## Y3SnC (space group Pm-3m)
r2SCAN+rVV10 results
density ρ: 5.71 g/cm3
cohesive energy: 5.65 eV per atom
DOS at the Fermi level: 0.432 per eV per atom

## trirutile NiSb2O6
r2SCAN results
density ρ: 6.60 g/cm3
formation energy with respect to competing phases: -131 meV atom⁻¹
cohesive energy: 4.50 eV per atom

## indium aluminum nitride (InAlN2) (space group No. 4)
r2SCAN results
density ρ: 5.56 g/cm3
formation energy with respect to competing phases: 22 meV atom⁻¹
cohesive energy: 4.74 eV per atom

## Cd4TeSeS2 (space group I-4)
r2SCAN+rVV10 results
density ρ: 5.34 g/cm3
formation energy with respect to competing phases: 16 meV atom⁻¹
cohesive energy: 2.77 eV per atom

## RuZn6 (space group Fm-3m)
r2SCAN results
density ρ: 7.85 g/cm3
formation energy with respect to competing phases: -36 meV atom⁻¹
cohesive energy: 2.31 eV per atom
DOS at the Fermi level: 0.41 per eV per atom

## ZnAl2O4 spinel
r2SCAN+rVV10 results
density ρ: 4.65 g/cm3
formation energy with respect to competing phases: -65 meV atom⁻¹
cohesive energy: 5.89 eV per atom
experimental value: density = 4.55 g/cm³ (gahnite, specific gravity of mineral)

## Al3BN4 (space group P1), no spin
r2SCAN results
density ρ: 3.16 g/cm3
cohesive energy: 5.88 eV per atom

## Na2BSO4F3 (space group P-1)
r2SCAN+rVV10 results
density ρ: 2.78 g/cm3
formation energy with respect to competing phases: -18 meV atom⁻¹
cohesive energy: 4.80 eV per atom